{"compound": "HfC", "space_group": "#225", "system": "[100] tensile deformation with full transverse and shear relaxation", "method": "DFT-r2SCAN", "remark": "past the first instability in r2SCAN", "volumetric strain at a tensile strain of 25% [%]": 18.5}
{"compound": "InGaZnO₄ with an amorphous structure", "system": "reaction Ga-O + H2O → Ga-OH + H-O of one molecule with one Ga-O bond, typical Ga–O bond 1.87 Å, attacked Ga with 5 O, leaving O bonded to 1 Ga, 2 Zn and 1 In, angles to the bond 103°, 106° and 131°", "method": "r²SCAN on r²SCAN+rVV10 geometries", "remark": "not checked against measurements; a learned potential made the glass; other bonds change too; the search is unsure in glasses with a metal", "encounter complex energy relative to the infinitely separated molecule and glass [eV]": -0.03}
{"compound": "pristine (10-10)-oriented slab of wurtzite-phase ZnO", "system": "surface O atom (bonded to 2 Zn, and to Cl of the adsorbate; level with the adsorbate-free surface's top heavy atom) beside reacted ClF3 (split into ClF2 (on O and Zn) and F (on Zn)), adsorbed at an areal density of 0.75/nm²", "method": "r²SCAN ΔSCF on r²SCAN+rVV10 geometries", "remark": "its lab check passed, but had no case like this; other products may be lower; less sure, as electrons probably drifted into a level that the hole pulls down", "O 1s core-level binding energy (CLBE, from the surface's pre-adsorption vacuum level, aligned to one measured peak) [eV]": 538.44, "binding energy offset of the oxygen 1s photoemission peak from the substrate's own peak [eV]": 2.97, "ΔBE_final(O 1s) vs. substrate peak [eV]": 0.33}
{"compound": "oxygen vacancy in amorphous indium–gallium oxide (In:Ga atomic ratio 2:1)", "system": "N = 180 atoms, sample 4", "method": "HISS + transition-state theory with r²SCAN prefactors", "remark": "a learned potential made the glass; not checked against measurements; the highest saddle's energy is only estimated", "log10(D [cm²/s]) (q = +2, T = 100 °C)": -21.7, "log10(D [cm²/s]) (q = +2, T = 200 °C)": -17.7, "log10(D [cm²/s]) (q = +2, T = 300 °C)": -15.0, "log10(D [cm²/s]) (q = +2, T = 400 °C)": -13.1}
{"compound": "indium gallium oxide (amorphous, 1 In per 1 Ga)", "system": "Ga atom (bonded to 4 O; to 5 O without the defect; 2.18 Å from the defect) at an O vacancy (charge +2; the missing O was bonded to 3 Ga; nearest metals Ga at 2.2 Å, Ga at 2.2 Å, Ga at 2.8 Å, Ga at 2.9 Å and Ga at 3.5 Å)", "method": "LAK on r²SCAN geometries", "remark": "such values missed their lab check; a learned potential made the glass", "nuclear quadrupole coupling constant C_Q of ⁷¹Ga [MHz]": 17.0}
{"compound": "aqueous hydrolysis of the silicon–nitrogen bond by H2O in silicon nitride modeled as the Si(OH)₃-NHSiH₃ cluster", "system": "with 1 more explicit water, in pure H2O, adduct-forming associative path", "method": "r²SCAN-D4/SMD//B3LYP-D4", "remark": "this method missed its lab check; ωB97M-V's Si-N barriers are far below those from measured etch rates", "overall free-energy barrier ΔG‡ (25 °C, largest climb from the reactants or any earlier minimum) [kJ/mol]": 80.8, "log10 of the per-bond transition state theory rate in s⁻¹ at 25 °C in pure H2O": -1.4}
{"compound": "bare tetragonal SrTiO3(001), SrO-ended", "system": "ordered monolayer of the carboxylic acid C5H10O2 (R-COOH → RCOO* + H*, R = butyl, H* on a surface anion), 4.95 × 10¹⁴ molecules/cm², 3 per cell", "method": "rev-vdW-DF2", "tail gauche bond count [per cell]": 0, "average number of bonds anchoring the adsorbate to the surface [per molecule]": 3.67, "mean d(O_mol–Sr_surf) [Å]": 2.68}
{"compound": "polar orthorhombic HfO₂", "space_group": "#29", "system": "complex formed by the O self-interstitial and the O self-interstitial, C1-symmetric defect at the 3-fold O site, q = +2", "method": "HSE06 at r²SCAN's lattice", "bond length O-O (the 3rd shortest at the defect) [Å]": 1.439, "2nd-shortest O-O bond length at the defect [Å]": 1.433, "length of the defect's shortest O-O bond [Å]": 1.430}
{"compound": "plasma-free (thermal) ALD of Mo on Mo(111) (dosing order: CpMo(NO)(CO)2, O₃, H₂)", "system": "doses: 10 Pa for 2 s then 100 Pa for 10 s then 100 Pa for 10 s, with 5 s purges", "method": "a mean-field microkinetic model on RPBE//rev-vdW-DF2 (worse than guessing on published processes)", "remark": "this model missed its lab check; the precursor already loosens a ligand as it lands; the model has no sink for the precursor's carbon, so any that stays limits growth; saturation is unsure, as dense layers rebuild the surface; no growth of Mo, with solid Mo4O11 favoured; that may be false, as this functional puts deposition too far uphill", "net growth per cycle of molybdenum at a deposition temperature of 100 °C [atoms/nm²]": 0.00, "net growth per cycle of molybdenum at a deposition temperature of 200 °C [atoms/nm²]": 0.00}
{"compound": "amorphous In-Zn oxide (In:Zn = 1:5)", "system": "O atom (neighbours Zn at 1.96 Å (which has 4 O), Zn at 1.97 Å (4 O), Zn at 2.02 Å (4 O), In at 2.15 Å (3 O); 3.09 Å from the defect) at an O vacancy holding one H (charge -1; as H on metal; the missing O was bonded to 2 In and 2 Zn; nearest metals Zn at 1.8 Å, Zn at 2.0 Å, In at 2.3 Å, In at 2.7 Å and Zn at 3.4 Å)", "method": "HSE06 ΔSCF on r²SCAN geometries", "remark": "not checked against measurements; a learned potential made the glass; it may ionize in a larger cell; metals trap two of the electrons, and in HSE06 such forms are almost never as stable as charge +1; without the cell's charged background, about 0.2 eV higher per unit of positive charge", "O 1s chemical shift in binding energy, referenced to the average of all O sites in the defect-free film [eV]": -0.38}
{"compound": "RuO₂ (110) surface, no adsorbates", "system": "etch step CH3Cl(g) → CH3 (on 1 Ru) + Cl (on 1 Ru) (CH3Cl breaking its C-Cl bond), 1.18 nm² slab cell", "method": "r²SCAN+rVV10", "remark": "r2SCAN+rVV10's magnetism here may be an artefact", "ZPE correction to the activation energy from the adsorbed state [eV]": -0.08, "ΔZPE‡ (separated reactants → TS) [eV]": -0.02, "zero-point energy correction to the pre-reaction adsorption energy [eV]": 0.06, "ΔE_ZPE for the reaction, from isolated reactants to product [eV]": -0.01}
{"compound": "amorphous Al₂O₃ with a surface F coverage of 7.2 nm⁻²", "system": "etch step HF(g) → F (on 1 Al) + H (on 1 O), with the surface's O-Al and O-Al parted (HF splitting its H-F bond, starting over Al and O), A_cell = 1.11 nm²", "method": "r²SCAN+rVV10", "remark": "one patch of a glass that a learned potential made; the surface is metastable, as it has a lower form; charges from the smooth valence density", "Bader charge on the reacting Al in the TS [e]": 2.50, "Bader charge on the reacting O in the TS [e]": -1.66, "Bader charge on the reacting F in the TS [e]": -0.79, "Bader charge on the reacting H in the TS [e]": 0.71}
{"compound": "near-interface N vacancy complexed with 2 F atoms at Al₂O₃/Al₀.₂₅Ga₀.₇₅N(0001)", "system": "d = 1.5 Å into Al₀.₂₅Ga₀.₇₅N, interface 1: Ga-polar Al₀.₂₅Ga₀.₇₅N(0001)/Al₂O₃", "method": "DFT-HSE06", "remark": "one site in one model; this method missed its lab check", "A_iso(69Ga) of the atom with the highest spin population, q = 0 [MHz]": 3255.0}
{"compound": "diamond cubic Si", "space_group": "Fd-3m", "system": "Te on Si's site next to Zn on Si's site, charge +1, spin 1/2, about Cs symmetry, nucleus: Zn with 3 Si at 2.32 to 2.39 Å and 1 Te at 2.69 Å, part of the defect, 2.39 Å from the atom with the most spin", "method": "DFT-HSE06", "remark": "probably depends on the cell's size", "local spin population from Voronoi analysis [electrons]": 0.111, "local s-channel spin population (PAW-sphere projection) [electrons]": -0.003, "integrated p spin density inside the atomic PAW sphere [electrons]": 0.058, "d-projected spin magnetization within the atom's PAW sphere [electrons]": 0.007}
{"compound": "F-43m AlP host with tellurium incorporated at 1.56% of the phosphorus lattice positions (3.8×10²⁰ cm⁻³)", "system": "neutral dopants in a periodic supercell, undoped r2SCAN lattice parameters, without SOC", "method": "TASK on r²SCAN geometries", "remark": "the same calculation in HSE06 missed its lab check", "calculated shift in bandgap energy from the undoped to the doped crystal (host-like band edges) [eV]": -0.035}
{"compound": "4H-SiC", "system": "complex formed by a Ti atom occupying a Si lattice site and a missing Si atom, h and k Si sites, moment 2 μB for q = 0 and 3 μB for q = -1, metastable structure for q = 0", "method": "DFT-r2SCAN", "remark": "the same atoms are lower as another defect; may be a broken-symmetry spin state; the spin is unsure; the pair isn't bound at some charges; such values missed their lab check", "reorganisation energy λ for q = 0, starting at the q = -1 equilibrium geometry [eV]": 0.22, "Huang–Rhys factor for lattice relaxation after the charge-state change -1 → 0, evaluated in charge state 0": 2.9, "effective phonon energy ħΩ in charge state 0, along the 0/-1 configuration coordinate [meV]": 60, "reorganisation energy λ for q = -1, starting at the q = 0 equilibrium geometry [eV]": 0.22, "Huang–Rhys factor for lattice relaxation after the charge-state change 0 → -1, evaluated in charge state -1": 2.9, "effective phonon energy ħΩ in charge state -1, along the 0/-1 configuration coordinate [meV]": 61}
{"compound": "GaN", "system": "complex formed by a H interstitial and the N self-interstitial, net magnetization 1 μB (q = +1), 0 μB (q = 0)", "method": "DFT-HSE06", "remark": "such energies were too low in their lab check", "vertical luminescence energy for conduction-band electron capture, initial defect charge +1 [eV]": 0.67, "optical ionization energy (vertical) for electron detrapping from charge 0 [eV]": 2.45, "vertical photoluminescence energy for hole capture at charge 0 [eV]": 0.76, "vertical optical ionization energy, hole to the valence band, initial charge state +1 [eV]": 2.55}
{"compound": "reaction HCl* → Cl* + H* on Si-terminated TaSi₂(10-12) precovered with 5.2 Cl per nm²", "system": "slab cell with a surface area of 1.53 nm²", "method": "r²SCAN+rVV10//rev-vdW-DF2", "remark": "not checked against measurements", "ΔE_rxn (species adsorbed separately) [eV]": -1.26}
{"compound": "amorphous In-Ga-Zn oxide (In:Ga:Zn = 2:1:2)", "system": "Ga atom (bonded to 5 O; 3.66 Å from the defect) at interstitial H (charge -1; as H on metal; nearest metals In at 1.8 Å, In at 2.2 Å, Ga at 2.7 Å, Zn at 2.8 Å and Ga at 2.9 Å)", "method": "DFT-r2SCAN", "remark": "not checked against measurements; a learned potential made the glass; usually not the lowest form at this charge; without the cell's charged background, about 0.2 eV higher per unit of positive charge; with the core hole its sign may differ", "Ga 1s binding energy shift in the initial-state approximation, relative to the Ga mean in the pristine film [eV]": -0.37, "initial-state gallium 1s core-electron binding energy minus that of the same atom without the defect [eV]": -0.18}
{"compound": "Ta(CH₃)₂(NH)Cl(ads) → Ta(CH₃)(NH)Cl(ads) + CH₃(ads) on ε-TaN(10-11) (N termination)", "method": "optB88-vdW//rev-vdW-DF2", "remark": "this method puts whole depositions too far uphill", "ΔE_rxn (species adsorbed separately) [eV]": -0.61}
{"compound": "V_O + N near the GeO₂/Ge(001) interface", "system": "0.4 Å into the a-GeO₂ from interface 1", "method": "DFT-HSE06", "remark": "one site in one model", "net spin moment, q = +1 [Bohr magnetons]": 0.00, "nearest-neighbor distance of the N atom, to Ge, charge state +1 [Å]": 1.833, "net atomic charge on the N atom from IAO population analysis, charge state +1 [e]": -0.94}
{"compound": "bimolecular gas-phase exchange NbI₅ + Al(CH₃)₂Cl → NbClI₄ + Al(CH₃)₂I", "method": "collision-limit rate theory on CCSD(T)//ωB97X-D3(BJ)", "remark": "not checked against measurements; no saddle was found, and the real rate may be far lower; one step's saddle wasn't found in DFT", "log10 of an upper bound on the high-pressure-limit rate coefficient in cm³ molecule⁻¹ s⁻¹ at 100 °C": -10.7, "log10 of an upper bound on the high-pressure-limit rate coefficient in cm³ molecule⁻¹ s⁻¹ at 200 °C": -10.4, "log10 of an upper bound on the high-pressure-limit rate coefficient in cm³ molecule⁻¹ s⁻¹ at 300 °C": -10.1, "log10 of an upper bound on the high-pressure-limit rate coefficient in cm³ molecule⁻¹ s⁻¹ at 400 °C": -10.0}
{"compound": "clean Rh(111)", "system": "C atom (in C8H13Pt; bonded to 3 C and Pt) of the adsorbed product of the step Pt(MeCp)Me3 → Pt(MeCp)Me2* + Me*, adsorbed at an areal density of 1.01/nm²", "method": "r²SCAN ΔSCF on r²SCAN+rVV10 geometries", "remark": "not checked against measurements; the product may have lower forms", "initial-state part of the C 1s shift (relative to C bonded to 3 C and Pt in gaseous Pt(MeCp)Me3, after adding the adsorbate-free surface's work function) [eV]": 1.34}
{"compound": "GaP", "space_group": "F-43m", "system": "In on Ga's site at the Ga core of the perfect 60° dislocation, Burgers vector 1/2⟨110⟩, line along ⟨110⟩, glide plane (111), core structure: glide set, with a 5/7 ring and a single period, one defect per 15.4 Å of line", "method": "DFT-r2SCAN", "distance between indium and its closest atom in the bulk, charge 0 [Å]": 2.50, "Lowdin charge of In, bulk defect in charge state 0 [e]": 0.32, "relaxation volume in the bulk, charge state 0 [Å^3]": 10.0}